Q: What does PBE+D3(BJ) give for ordered Cd0.5Hg0.5ClBr (space group P21/m) (-0.8% uniaxial strain along [010])?
A: The length of lattice vector a is 6.866 Å, the cell parameter along the b axis is 3.938 Å, the length of lattice vector c is 12.44 Å, the crystal density is 5.440 g/cm3, the mean distance to the closest neighbouring atom is 2.723 Å and the distance from cadmium to the closest atom in its first coordination shell is 2.664 Å.

Task: estimate the PBEsol result for kalsilite (KAlSiO4) (space group P63) (-1% biaxial strain in the (11-20) plane).
Answer: length of lattice vector a 5.127 Å, length of lattice vector c 8.719 Å, crystal density 2.626 g/cm3, mean distance to the closest neighbouring atom 1.825 Å, distance from potassium to the closest atom in its first coordination shell 2.910 Å and largest K–ligand distance in the first coordination shell 2.979 Å
Measurements on unstrained KAlSiO4 (kalsilite, P63) find a = 5.161, c = 8.693 Å (natural, X-ray diffraction) and a density of 2.6 g/cm³.